Calculated properties

Q: What does r2SCAN+rVV10 give for tetragonal WSi2(101) deposited on orthorhombic LaYO3(001)?
A: The minimum interfacial distance is 1.70 Å and the dipole potential step across the interface is 2.90 eV.

Q: What does r2SCAN+rVV10 give for rutile IrO2(110) deposited on tetragonal NbP(101)?
A: The work of separation per unit area is 3.09 J/m2, the minimum interfacial distance is 1.64 Å and the work function difference (IrO2 minus NbP) is 1.51 eV.

Task: estimate the r2SCAN+rVV10 with HSE06 band edges result for the tetragonal HgCdTe2(100) [zincblende (110)]/half-Heusler LiZnP(110) heterojunction.
Answer: ΔE_v (HgCdTe2 relative to LiZnP) -0.13 eV and ΔE_c (HgCdTe2 relative to LiZnP) -1.55 eV

Q: What does dielectric-dependent PBE0 give for an Al0.5Sm0.5O1.09N0.27/Si stack (remark: a learned potential made the glass; this method failed its lab check; 4f levels left out)?
A: The calculated electronic band gap of the insulating layer is 4.665 eV.